When Be<sub>2</sub>AsP<sub>7</sub> (space group P1) is calculated with DFT (PBEsol), the elastic Debye temperature is 468.8 K.
When ScAuO3 (space group Cmmm) is calculated with DFT (PBEsol), the elastic Debye temperature is 379.3 K.
We ran DFT (PBEsol) on Cs<sub>3</sub>RbAg<sub>2</sub>Bi<sub>2</sub> (space group Pm) and found that its elastic Debye temperature is 95.82 K and its hole mass (harmonic mean over directions) is 2.905 m_e.
We ran PET-OMAD-S (machine-learned potential) on SnSi<sub>11</sub> (space group Pmm2) and found that its elastic Debye temperature is 475.9 K.
When InAl<sub>4</sub>N<sub>3</sub>As<sub>2</sub> (space group I-4m2) is calculated with DFT (PBEsol), the elastic Debye temperature is 416.8 K.
We ran DFT (PBEsol) on NbNiGe (space group F-43m) and found that its elastic Debye temperature is 401.7 K.
When Zr<sub>3</sub>TiSe<sub>8</sub> (space group Cm) is calculated with MACE-MPA-0 (machine-learned potential), the elastic Debye temperature is 227.4 K.
When ScPt<sub>2</sub>Ga (space group P4/mmm) is calculated with HSE12, the elastic Debye temperature is 285.6 K.